Q: What does PET-MAD-S 1.6 (machine-learned potential) give for Pb2SeTe (space group R-3m, No. 166) (at 1 GPa) (remark: without LO-TO splitting)?
A: The highest zone-center phonon frequency is 123 cm-1.

Q: What does PBEsol give for TaVO4 (space group Cmmm, No. 65)?
A: The lattice constant a is 6.556 Å, the lattice constant b is 6.659 Å, the lattice constant c is 2.996 Å, the density is 7.513 g/cm³ and the mean distance to the nearest neighbour is 1.987 Å.